## amorphous InGaZnO4 of low density (5.24 g/cm³), Ga atom (bonded to 4 O; 3.70 Å from the defect) at interstitial H (charge +1; as a hydroxyl; nearest metals Zn at 2.6 Å, In at 2.6 Å, In at 2.7 Å, Zn at 2.9 Å and Zn at 3.1 Å)
DFT-r2SCAN results
remark: not checked against measurements; a learned potential made the glass; without the cell's charged background, about 0.2 eV higher per unit of positive charge; with the core hole its sign may differ
initial-state Ga 1s binding-energy shift (relative to its element's mean in the defect-free film): 0.30 eV
initial-state Ga 1s binding-energy shift (relative to the same atom without the defect): 0.11 eV